{"compound": "Ag3BiTe4", "space_group": "I-42m", "method": "HSE06 hybrid DFT", "calculated E_gap [eV]": 0.00}
{"compound": "Cu2MgSnS4", "space_group": "I-42m", "method": "r2SCAN+rVV10", "bulk elastic modulus [GPa]": 74}
{"compound": "In3SbS6", "space_group": "P2_1/m", "method": "HSE06 hybrid DFT", "calculated E_gap [eV]": 2.28}
{"compound": "silver tungsten oxide (Ag2W2O7)", "space_group": "P-1", "method": "r2SCAN+rVV10", "elastic shear modulus [GPa]": 28, "modulus of elasticity in tension [GPa]": 74}
{"compound": "RhMo7Se16", "space_group": "P1", "method": "r2SCAN+rVV10", "volume [Å^3/atom]": 20.8}
{"compound": "tantalum vanadium silicide (Ta3V7Si6)", "space_group": "Cm", "method": "DFT (PBEsol)", "net magnetization [μ_B/atom]": 0.00}
{"compound": "Sr2Ni2Cu15 intermetallic", "space_group": "R-3m", "method": "r2SCAN meta-GGA", "volume [Å^3/atom]": 13.9}
{"compound": "dysprosium indium oxide (Dy3In5O12)", "space_group": "Ia-3d", "method": "HSE06+D3", "ΔEf [eV/atom]": -2.40}
{"compound": "Ta4Nb4Ru intermetallic", "space_group": "I4/mmm", "system": "(110) slab", "method": "r2SCAN meta-GGA", "work function Φ [eV]": 4.71}
{"compound": "GaZr4Se8", "space_group": "R-3m", "method": "r2SCAN meta-GGA", "volume [Å^3/atom]": 27.0}
{"compound": "lead zirconium oxide (PbZrO4)", "space_group": "P2/c", "system": "(010) slab", "method": "r2SCAN meta-GGA", "VBM depth below vacuum [eV]": 7.24}
{"compound": "Ta2PtBe2", "space_group": "P4/mbm", "method": "r2SCAN meta-GGA", "net magnetization [μ_B/atom]": 0.00}
{"compound": "bismuth indium telluride (Bi2InTe4)", "space_group": "R-3m", "method": "DFT-LDA", "ΔEf [eV/atom]": -0.22}
{"compound": "CoGa4Al intermetallic", "space_group": "I4/mcm", "system": "(100) slab, spin polarisation off", "method": "r2SCAN meta-GGA", "surface energy [J/m²]": 1.06}
{"compound": "strontium gallium tin hydride (SrGaSnH)", "space_group": "P3m1", "system": "(01-11) slab", "method": "r2SCAN+rVV10", "remark": "may be polar", "surface energy [J/m²]": 0.92}
{"compound": "InGa3Se4", "space_group": "Pm", "method": "r2SCAN meta-GGA", "net magnetization [μ_B/atom]": 0.00}
{"compound": "iridium phosphide (IrP2)", "space_group": "P2_1/c", "method": "HSE06 hybrid DFT", "calculated E_gap [eV]": 1.20, "experiment": "optical gap 1.0 eV (arsenopyrite, powder, 295 K, approximate, diffuse reflectance)"}
{"compound": "hafnium zirconium cobalt arsenide (HfZrCoAs)", "space_group": "P2_1/m", "system": "(100) slab", "method": "r2SCAN meta-GGA", "surface energy [J/m²]": 1.58}
{"compound": "cobalt telluride (CoTe)", "space_group": "P6_3/mmc", "system": "(10-11) slab", "method": "r2SCAN+rVV10", "work function Φ [eV]": 4.91}
{"compound": "CoLa8BaSi6O26", "space_group": "P3", "method": "r2SCAN+U", "elastic shear modulus [GPa]": 48, "modulus of elasticity in tension [GPa]": 127}
{"compound": "Co2CaAsN", "space_group": "Cmcm", "method": "r2SCAN+rVV10", "maximum local moment m_max [μB]": 1.22, "saturation magnetisation μ_0M_s [T]": 0.00, "magnitude of the spin polarization at the Fermi level [%]": 0.00, "E(lowest non-FM order) − E(FM) [meV per magnetic atom]": -47}
{"compound": "yttrium carbide (Y3C)", "space_group": "P-3m1", "method": "rev-vdW-DF2", "net magnetization [μ_B/atom]": 0.00}
{"compound": "scheelite-type MoBaO4", "space_group": "I4_1/a", "method": "HSE06 hybrid DFT", "calculated minimum direct energy gap [eV]": 5.56, "calculated band gap including spin-orbit coupling [eV]": 5.55, "experiment": "optical gap 4.47 eV (scheelite, powder, ball-milled 30 min at 850 rpm, crystallite size 27 nm, UV-Vis absorption), optical gap 4.3 eV (scheelite, powder, solid-state synthesis at 900 C, crystallite size 154 nm, UV-Vis absorption)"}
{"compound": "Hg27TeS26", "space_group": "F-43m", "method": "HSEsol", "density [g/cc]": 7.74, "formation energy with respect to competing phases [meV per atom]": 6}